Simulation summary

loss of one H atom from adsorbed CH$_{2}$OH to the surface, forming HCHO* and H*, on Si-terminated WSi$_{2}$(112) in the tetragonal phase was studied in harmonic transition-state theory on r²SCAN+rVV10//rev-vdW-DF2 (remark: the same calculation in rev-vdW-DF2 missed its lab check on barriers), where its log10(k$_{f}$/s⁻¹) at 200 °C equals 4.9, its log10(k$_{f}$/s⁻¹) at 300 °C equals 6.1, its log10(k$_{f}$/s⁻¹) at 400 °C equals 7.0 and its lg(k$_{rev}$/s⁻¹) at 300 °C, site-normalised, unit coverages equals -0.5.
near-interface O vacancy in SiO$_{2}$/GaN(1-100) (0.7 Å into the amorphous SiO2 from interface 1, total charge +1, reaction: H in the O vacancy → the vacancy + H on a nearby anion) was studied in HSE06 + transition-state theory with a kT/h prefactor (remark: one path at one site in one model; not checked against measurements), where its lg(k$_{f}$/s⁻¹), ZPE-corrected, at 125 °C equals -4.2, its lg(k$_{f}$/s⁻¹), ZPE-corrected, at 400 °C equals 3.0, its log10(k$_{reverse}$ [s⁻¹]) at 125 °C, incl. ZPE equals 9.3 and its log10(k$_{reverse}$ [s⁻¹]) at 400 °C, incl. ZPE equals 11.0.
the surface reaction SiH$_{2}$Cl$_{2}$(a) → SiH$_{2}$Cl(a) + Cl(a) on the Si termination of CoSi$_{2}$(111) in the presence of 16.1 preadsorbed Si atoms per nm² (1.12 nm² of surface per periodic cell) was studied in rev-vdW-DF2 (remark: this method missed its lab check on clean surfaces' barriers), where its reaction barrier measured from the adsorbed reactant equals 0.69 eV, its reverse E$_{a}$ relative to isolated adsorbed products equals 1.53 eV and its TS energy vs. gas-phase reactant equals 0.36 eV.
the reaction Rh(cod)(Cp)* → Rh(cyclo[CH2CH2CHCHCH2CHCHCH])(Cp)* + H* on Rh(111) (cod: 1,5-cyclooctadiene) was studied in harmonic transition-state theory on r²SCAN+rVV10//rev-vdW-DF2 (remark: the same calculation in rev-vdW-DF2 missed its lab check on barriers; the slab's lower magnetic state isn't used), where its log10(k$_{f}$/s⁻¹) at 200 °C equals 5.2, its log10(k$_{f}$/s⁻¹) at 300 °C equals 6.6, its log10(k$_{f}$/s⁻¹) at 400 °C equals 7.6 and its log10 of the reactive uptake coefficient per gas-surface collision at T = 300 °C equals 0.0.
Within HSE, substitutional Be on the Hf site (Be$_{\mathrm{Hf}}$) in monoclinic hafnium oxide (space group P2$_{1}$/c) (overall spin moment 0 μB when the defect charge is 0, 1 μB when it is -1, metastable arrangement when it is -1) (remark: it has rearranged away from the named sites; the same atoms are lower as another defect; one charge is never the lowest (negative U); the carrier changes its orbital on the way; one vibration describes it poorly; from an extrapolated curve; such barriers missed their lab check, and real ones can be far lower) is found to have a classical e⁻ capture barrier (CCD curve crossing, q$_{initial}$ = 0) of 0.02 eV and a Marcus electron-capture barrier, q = 0 of 0.01 eV.
Within r²SCAN + transition-state theory with r²SCAN vibrations, the Si vacancy on Si-terminated C49 ZrSi2(130) (ideal cut, lowest-energy termination) (remark: this method missed its lab check on pure metals' adatoms; a lower path may exist; this ideal face wouldn't be stable in equilibrium) is found to have a base-10 logarithm of the defect diffusion coefficient (cm²/s) across [001] at 300 °C of -18.8.
Within r²SCAN+rVV10, a single Mo adatom on Ta(110) with Pd in a quarter of its top layer (remark: the added element's arrangement is assumed) is found to have a ΔE$_{ex}$ (exchange with a surface atom) of -1.364 eV.
a pair of neutral Mg and Co atoms in vacuum (lowest state found, referenced to the free atoms) was studied in scalar-relativistic Hartree-Fock (remark: not checked against measurements), where its potential energy of interaction with the atoms 1.6 Å apart equals 7.462 eV, its potential energy of interaction with the atoms 1.8 Å apart equals 4.783 eV, its potential energy of interaction with the atoms 2 Å apart equals 3.272 eV and its potential energy of interaction with the atoms 2.2 Å apart equals 2.124 eV.